First-principles data

- Mn2MoN3 (P63/mmc), neutral N vacancy, N-rich: DFT-r2SCAN E_f 0.89 eV
- CaSiTeO6 (No. 182): r²SCAN+U, scaled to measurement Mn²⁺ emission energy (r2SCAN+U) 2.71 eV